Calculated properties

| formula | symmetry | case | functional | remark | computed VBM–CBM gap [eV] | expt. |
|---|---|---|---|---|---|---|
| Sc3NiGa3Ge2 | P-62m | (10-10) surface, 17.2 Å film | HSEsol | - | 0.00 | - |
| Fr4RbBr5 | Immm | (010) surface, 3.6 Å film | sX-LDA | - | 4.58 | - |
| Ge3Te4 | R-3m | - | LDA | - | 0.00 | - |
| (110)-oriented Rb3RhH6 surface | #225 | 12.2 Å thick layer | HISS | - | 3.80 | - |
| (10-11)-oriented CaIr2O6 surface | #162 | 13.2 Å thick layer | r2SCAN | doubtful: the gap is so narrow that the bands may be crossed or inverted | 0.07 | - |
| Sc4SnBi | #74 | - | r2SCAN | - | 0.00 | - |
| Au3Ag4In2 | C2/m | - | HSE06 | - | 0.00 | - |
| (010)-oriented Al5P4Sb surface | #8 | 7.9 Å thick layer | PBEsol | - | 1.09 | - |
| TiNb2Ga2 | - | (100) film, thickness ≈ 14 Å, indices referred to the ordered cell | HSE06 | - | 0.00 | - |
| (010)-oriented In2PAs surface | #26 | 14.6 Å thick layer | r2SCAN | - | 0.92 | - |
| CuAsSe2 | - | (100) film, thickness ≈ 8 Å, indices referred to the ordered cell | HSE06 | - | 0.88 | - |
| (001)-oriented cadmium selenide surface | #136 | 10.8 Å thick layer | HSEsol | - | 2.01 | bulk CdSe (phase not stated): band gap 1.8 eV (bulk value) |
| PbGeTeO6 | #149 | - | HSE06 | - | 3.66 | - |
| Ca4Mg2CoRh3 | C2 | - | HISS | - | 0.00 | - |
| (010)-oriented Zr2Co2Al surface | #71 | 7.8 Å thick layer | r2SCAN | - | 0.00 | - |
| Pd4Ag3 | - | (101) film, about 8 Å thick ({771} on the underlying cubic axes), with Mg for the outermost Ag | HSE06 | - | 0.00 | - |